DFT results

r2SCAN gives an H atom (neighbours Ga at 1.62 Å (which has 4 O), Zn at 2.02 Å (4 O); nearest O at 2.44 and 2.46 Å) at interstitial H (charge -1; as H on metal; nearest metals Ga at 1.6 Å, Zn at 2.0 Å, Ga at 2.6 Å, Zn at 3.1 Å and In at 3.2 Å) in amorphous InGaZnO4 with a low mass density of 5.53 g cm⁻³ (remark: such values missed their lab check, which had only other elements; a learned potential made the glass; usually not the lowest form at this charge) a ²H NMR quadrupolar coupling parameter C_Q of 0.054 MHz and an EFG tensor asymmetry of 0.45.